TaInO2 (space group R-3m) by r2SCAN (remark: without LO-TO splitting) -> top zone-centre optical mode 470 cm-1
Ba4CaTe5 (space group I4/mmm), (110) in-plane biaxial strain of +0.8% by r2SCAN (remark: without LO-TO splitting) -> top zone-centre optical mode 160 cm-1
MgLuZn (space group P-62m), with the lattice vectors of MgLaZn by PBEsol (remark: without LO-TO splitting) -> top zone-centre optical mode 236 cm-1
Y2H2SeS3 (space group Pm), under uniaxial strain of +0.75% in the [010] direction by PET-OMat-S+D3(BJ) (machine-learned potential) (remark: without LO-TO splitting) -> top zone-centre optical mode 2577 cm-1
BaPb2F6 (space group Immm), at 5 GPa by r2SCAN (remark: without LO-TO splitting) -> top zone-centre optical mode 341 cm-1
Cs2Ag2SeTe (space group P-6m2) by r2SCAN (remark: without LO-TO splitting) -> top zone-centre optical mode 150 cm-1
YZr2Au (space group P4mm) by PBEsol (remark: without LO-TO splitting) -> top zone-centre optical mode 189 cm-1
Zn5AgSi (space group P4/mmm) by PBEsol (remark: without LO-TO splitting) -> top zone-centre optical mode 283 cm-1